{"formula": "CoH(PF3)3 adsorbed on Si-terminated CoSi2(111)", "xc": "rev-vdW-DF2", "d(Co_ads–Si_surf), shortest [Å]": 2.58, "shortest Co-Co bond length at the adsorbate/surface interface [Å]": 2.64, "d(H_ads–Co_surf), shortest [Å]": 1.70, "Co–P bond length in the adsorbate [Å]": 2.10, "d_max(F-P) within the adsorbate [Å]": 1.59, "Co–H bond length in the adsorbate [Å]": 1.65}